Computed values

With r2SCAN molecular dynamics, we obtain for one impact of a neutral 25 eV Kr atom on Si(100)-(2×1), with one Cl on each dimer atom (incident along the normal, aimed at a point 0.1 Å from the highest Si atom, on a line that passes 0.75 Å from Cl 1.9 Å above the top and 0.10 Å from Si at the top, slab at 0 K) (remark: one trajectory, not a mean) an end-of-run kinetic energy of the non-escaping atoms at t = 629 fs of 5.09 eV, a change in potential energy ΔU at the end of the trajectory, t = 629 fs of 9.78 eV and a total energy absorbed by the damping that represents the bulk at the final time of 629 fs of 8.86 eV.